Simulation summary

Crystal; Case; Theory; Remark; Result
rupture of the Si–N linkage of Si(NH2)2(OH)–NHSiH3 (a molecular model of silicon nitride) on reaction with the F⁻ ion in water; 6 extra explicit H2O, [etchant] = 1 M, associative pathway; LC-ωPBE-D3(BJ)/SMD//B3LYP-D4; "this method missed its lab check; the change with temperature is unreliable; ωB97M-V's Si-N barriers are far below those from measured etch rates"; log10 of the Eyring rate per bond in s⁻¹ (80 °C, 1 mol/L of etchant) 4.0
the aqueous cleavage of the Ge-Ge bond of Ge(SiH3)2(OH)-GeH3 (a cluster model of SiGe) by OH⁻; 3 further explicit waters, etchant at 1 mol/L, associative path; ωB97M-V/C-PCM//B3LYP-D4; "this method missed its lab check; the change with temperature is unreliable; ωB97M-V's barriers for Ge and SiGe are far above those from measured etch rates"; log10 of the Eyring rate per bond in s⁻¹ (80 °C, 1 mol/L of etchant) 0.6
aqueous cleavage of the Si-Si bond of SiH(OSiH3)(SiH3)-SiH3 (a cluster model of silicon's native oxide) by water (helped by H3PO4); 3 extra explicit H2O, [etchant] = 1 M, associative pathway; LC-ωPBE-D3(BJ)/SMD//B3LYP-D4; "this method missed its lab check; the change with temperature is unreliable"; "log10 of the Eyring rate per bond in s⁻¹ (80 °C, 1 mol/L of etchant) -8.8; log10 of the Eyring rate per bond in s⁻¹ (160 °C, 1 mol/L of etchant) -6.8"
the aqueous cleavage of the Ga-N bond of Ga(NH2)2(NH3)-NHGa(NH2)2(NH3) (a cluster model of GaN) by HF with H3O⁺; 3 further explicit waters, etchant at 1 mol/L, its parts already together, a path on which the metal first binds the new group; PBE0-D3(BJ)/SMD//B3LYP-D4; "this method missed its lab check; the change with temperature is unreliable; the metal has fewer neighbors than in many solids, so may react far more easily than its film; the metal may hold too few waters; ωB97M-V's barriers on metals are below measured ones; forms with a further bridge, which can be much lower, were left out"; log10 of the Eyring rate per bond in s⁻¹ (80 °C, 1 mol/L of preassociated etchant) 3.2
the aqueous cleavage of the Si-N bond of Si(NH2)3-NH2 (a cluster model of silicon nitride) by F⁻; 4 further explicit waters, etchant at 1 mol/L, associative path; PBE0-D3(BJ)/SMD//B3LYP-D4; "this method missed its lab check; the change with temperature is unreliable; ωB97M-V's Si-N barriers are far below those from measured etch rates"; log10 of the Eyring rate per bond in s⁻¹ (80 °C, 1 mol/L of etchant) 3.1
hydrolytic Si–O bond scission by water alone in aqueous SiF3-OTi(OH)3 (a molecular model of titanium silicate); 3 additional explicit water molecules, pure water, associative mechanism; PBE0-D3(BJ)/SMD//B3LYP-D4; "this method missed its lab check; the change with temperature is unreliable; the vibrations don't confirm a saddle; the metal has fewer neighbors than in many solids, so may react far more easily than its film; the metal may hold too few waters; forms with a further bridge, which can be much lower, were left out"; "log10 of the Eyring rate per bond in s⁻¹ (80 °C, in pure water) 3.9; log10 of the Eyring rate per bond in s⁻¹ (160 °C, in pure water) 3.8"
aqueous hydrolysis of the B-N bond in the boron nitride cluster model B(OH)2-NHBH2; 3 additional explicit water molecules, pure water, associative mechanism; DLPNO-CCSD(T)/CBS//B3LYP-D4 plus ωB97M-V/SMD solvation; "this method missed its lab check; the change with temperature is unreliable; a lower path may exist"; "log10 of the Eyring rate per bond in s⁻¹ (80 °C, in pure water) -4.4; log10 of the Eyring rate per bond in s⁻¹ (160 °C, in pure water) -2.7"
Sn–O bond-breaking reaction of H3PO4 with the Sn(CH3)(OH)2-OSn(OH)2CH3 cluster (Sn-oxo photoresist model) in water; 1 M etchant, 3 more waters treated explicitly, bond from the metal to the incoming group forms first; ωB97M-V/C-PCM//B3LYP-D4; "this method missed its lab check; the change with temperature is unreliable; a deeper minimum may come first, from which it would be higher; rough, as its top isn't a saddle; the metal has fewer neighbors than in many solids, so may react far more easily than its film; the metal may hold too few waters; ωB97M-V's barriers on metals are below measured ones; forms with a further bridge, which can be much lower, were left out"; "log10 of the Eyring rate per bond in s⁻¹ (80 °C, 1 mol/L of etchant) 10.0; log10 of the Eyring rate per bond in s⁻¹ (160 °C, 1 mol/L of etchant) 10.7"
peracetic acid (PAA) oxidation of the Si–Si bond of the Si model cluster Si(OH)3–SiF3 in aqueous solution; stepwise oxidation mechanism, 3 additional explicit waters, etchant concentration 1 mol/L; LC-ωPBE-D3(BJ)/SMD//B3LYP-D4; "this method missed its lab check; the change with temperature is unreliable"; log10 of the Eyring rate per bond in s⁻¹ (80 °C, 1 mol/L of etchant) 3.9
HCl-mediated Cd–S bond scission in the CdS model cluster Cd(OH)(H2O)2-SH in water; explicit solvation by 3 extra waters, 1 molar etchant in preassociated form, bond from metal to entering group formed first; ωB97M-V/C-PCM//B3LYP-D4; "this method missed its lab check; the change with temperature is unreliable; the metal has fewer neighbors than in many solids, so may react far more easily than its film; the metal may hold too few waters; ωB97M-V's barriers on metals are below measured ones"; log10 of the Eyring rate per bond in s⁻¹ (80 °C, 1 mol/L of preassociated etchant) 4.8
bond-breaking attack by two HF on the Si–O bond of the low-k SiOCH model cluster Si(OSiH3)(CH3)2–OSiH3 in water; direct reaction with 1 M pre-associated etchant without forming an adduct, 3 extra explicit solvent waters; PBE0-D3(BJ)/SMD//B3LYP-D4; "this method missed its lab check; the change with temperature is unreliable"; log10 of the Eyring rate per bond in s⁻¹ (80 °C, 1 mol/L of preassociated etchant) -1.1
aqueous Ti(OH)3-OTi(OH)3 + Cl⁻ reaction (Ti–O cleavage, TiO2 cluster model); 1 M etchant, 3 more waters treated explicitly, bond from the metal to the incoming group forms first; ωB97M-V/C-PCM//B3LYP-D4; "this method missed its lab check; the change with temperature is unreliable; the metal has fewer neighbors than in many solids, so may react far more easily than its film; the metal may hold too few waters; ωB97M-V's barriers on metals are below measured ones; forms with a further bridge, which can be much lower, were left out"; log10 of the Eyring rate per bond in s⁻¹ (80 °C, 1 mol/L of etchant) 3.3